DFT results

formula & space group & case & method & result \\
\hline
AgCs₂I & Fm3̄m, No. 225 & (2 1 1) surface & r²SCAN & γ_surf 0.15 J m-2 \\
Cr₄CoLiS₈ & F4̄3m, No. 216 & - & r²SCAN & shear modulus 34 GPa; Young's modulus E 90 GPa \\
Y2VTe5 & C2/m & - & r2SCAN+rVV10 & ρ 5.54 g/cc; E_compound − E_competing phases 185 meV atom⁻¹; cohesion energy 4.34 eV atom⁻¹; density of states at the Fermi level 0.40 per eV per atom \\
FeThAsN & P4/nmm, No. 129 & - & r²SCAN & bulk modulus B0 90 GPa \\
Ta₃Sb₄ & C2/m, No. 12 & - & r2SCAN+rVV10 & enthalpy of formation -0.12 eV atom⁻¹ \\
MoNiRbO₄F & C2/c, No. 15 & - & r²SCAN & maximum local magnetic moment 1.66 Bohr magnetons; spontaneous magnetization 0.00 T; magnetic energy difference ΔE = E_other − EFM (lowest-energy other order) -46.7 meV per magnetic atom \\
SrTaO3(SO4) & R-3m & - & r²SCAN & average volume per atom 13.0 Å³/atom \\
SnCo₂Mg & Fm3̄m, No. 225 & - & r²SCAN & net spin moment 0.00 μ_B/atom \\